Computed values

MgZn3Se4 (P-43m), zinc-site niobium (Nb_Zn), ordered phase of the alloy by HSE (remark: a charge may not be stable) → max. stable charge state q 3 e